Simulation summary

formula; space group; system; theory; result
Ba3 Ga4 Ge2; #12; -0.75% equibiaxial strain in (001); DFT (r2SCAN); "DOS within ~0.2 eV of EF 0.392 states/eV per atom; strain energy per atom 1.201 meV per atom; mean in-plane stress σ∥ (positive = tensile) -0.811 GPa"
Sn5Si3; P-4m2; +2.25% shear strain between [110] and [001]; DFT-LDA; DOS within ~0.2 eV of EF 0.112 states/eV per atom
In2 Ir2 Pd1 Ti3 Zn1; #38; -; DFT-LDA; DOS within ~0.2 eV of EF 0.608 states/eV per atom
Fe5Hg; Cmmm; -; DFT-LDA; "DOS within ~0.2 eV of EF 0.691 states/eV per atom; DOS spin polarization near EF -47.85 %; largest atomic spin magnetic moment 2.586 μB"